The reaction SiH2Cl2(g) → SiHCl2* + H* (dissociative adsorption) at two top atoms that surface each other across a trough (bare Si and bare Si) on H-covered Si(110) surface, apart from the reacting sites (in-plane supercell area 1.25 nm²) was studied in r²SCAN+rVV10, where its length of the new Si-Si bond in the product equals 2.36 Å and its length of the new H-Si bond in the product equals 1.49 Å.
An O atom (of a hydroxyl; neighbours Zn at 1.93 Å (which has 4 O), Ga at 1.96 Å (6 O); H at 0.992 Å; 0.99 Å from the defect) at interstitial H (charge -1; as a hydroxyl; nearest metals Zn at 2.2 Å, Ga at 2.2 Å, Ga at 2.6 Å, Zn at 2.8 Å and In at 3.1 Å) in amorphous InGaZnO4 (a-InGaZnO4) was studied in HSE06 ΔSCF on r²SCAN geometries (remark: a learned potential made the glass; metals trap two of the electrons, and in HSE06 such forms are almost never as stable as charge +1; includes a lasting rearrangement of the glass; without the cell's charged background, about 0.2 eV higher per unit of positive charge), where its core-level O 1s binding-energy shift (relative to its element's mean in the defect-free film) equals 0.58 eV.
Within PBEsol on r²SCAN geometries, Be on Ru's site at the coherent twin boundary on (111) in ruthenium (Ru) (Fm-3m, cubic) (remark: not checked against measurements; the reference site may not be converged) is found to have a segregation energy (on the site nearest the fault plane, negative if bound) of -0.061 eV and a segregation energy (on the lowest site near the fault, negative if bound) of -0.078 eV.
The reaction Mo(CO)6 → Mo(CO)5* + CO at a full inhibitor layer of benzenethiol (bound by PhSH + OH* → C6H5S* + H2O; 2.7 per nm²), less one molecule per cell, on amorphous Al2O3 with 7.2 OH per nm² (1.11 nm² cell, gas at 10 Pa) was studied in transition-state theory on r²SCAN+rVV10 (remark: not checked against measurements; one patch of a glass that a learned potential made; the slab has a lower form; with estimated vibrations), where its log10 of the prefactor of the reaction from the adsorbed state in s⁻¹ (250 °C) equals 13.1 and its log10 of the rate constant of the reaction from the adsorbed state in s⁻¹ (250 °C) equals -2.0.
Within r²SCAN on HSE06 geometries, an Al atom occupying an In lattice site (Al(In)) in bixbyite indium oxide (Ia-3, cubic) (charge +1, spin 1/2, on the In site with 6 O at a mean 2.19 Å, about C2 symmetry, nucleus: In with 6 O at 2.17 to 2.25 Å, 4.84 Å from the atom with the most spin, mean of 2 alike) is found to have a quadrupole coupling eQVzz/h of ¹¹⁵In of 151 MHz and a net spin on the atom (in its Voronoi cell) of 0.000 electrons.
Within r²SCAN+rVV10//rev-vdW-DF2, the reaction Ru(EtCp)* + H* → Ru* + EtCpH* on Al-terminated RuAl(100) (EtCpH: 1-ethylcyclopentadiene) (remark: the same calculation in rev-vdW-DF2 missed its lab check; the saddle is only one stage's, and another may be higher; a much lower path may exist; DFT didn't follow the whole path) is found to have an activation barrier from the separately adsorbed reactants of 2.81 eV.
the reactant adduct of the vapor-phase abstraction step IrCl3 + SiH3 → IrCl2 + SiH3Cl (quartet state) was studied in r²SCAN-D4//ωB97X-D3(BJ) (remark: not checked against measurements; strong spin-orbit coupling is left out), where its enthalpy at 298 K relative to the separated reactants equals -211.2 kJ/mol.
Within RPBE//rev-vdW-DF2, Si-terminated C49-TiSi2(021) (lattice parameters a < c < b) covered with atomic carbon (slab cell with a surface area of 1.36 nm²) (remark: not checked against measurements; lies above a mixture of thinner and denser layers in rev-vdW-DF2) is found to have a mean formation energy per adsorbate (4.4 per nm², against CH4(g) and H2(g)) of 1.88 eV.
the gas-phase reaction CH2CHCHCCCH2 → CH2CHCCCCH + H2 was studied in ωB97M-V//PBE0-D3(BJ) (remark: this method missed its lab check on main-group barriers), where its activation enthalpy at 298 K (one step) equals 350.6 kJ/mol.
Within r2SCAN, wurtzite ZnO with Na on 4.17% of the cation sites and compensating vacancies on 2.08% of the O sites (stress-free, one quasi-random Zn46Na2O47 cell) (remark: not checked against measurements) is found to have a longitudinal sound speed along c at open circuit of 6.21 km/s.
dissociation of adsorbed SiH2 into adsorbed SiH and an adsorbed H atom on Si-terminated PtSi(011) (axes b < a < c) was studied in rev-vdW-DF2 (remark: this method missed its lab check), where its activation barrier from the adsorbed reactant equals 0.61 eV.
SOCl2 on clean W(110) (coverage 0.88 per nm², reacted: split into S (on W), O (on W) and 2 × Cl (on W), 1 S-O and 2 S-Cl bonds opened) was studied in vdW-DF2 (remark: the same calculation in r2SCAN+rVV10 missed its lab check), where its reactive adsorption energy from the gas (negative if exothermic) equals -9.95 eV.